Calculated properties

amorphous SiO2 surface with an OH density of 4.1 nm⁻², H2O adsorbed on a full inhibitor layer of bis(dimethylamino)dimethylsilane (bound by SiMe2(NMe2)2 + H* → SiC4H12N* + C2H7N; 2.1 per nm²), cell footprint 1.45 nm² by r2SCAN+rVV10 (remark: this method missed its lab check on layers' densities and losses; one patch of a glass that a learned potential made; the slab has a lower form) => molecular adsorption energy (negative if bound) -0.72 eV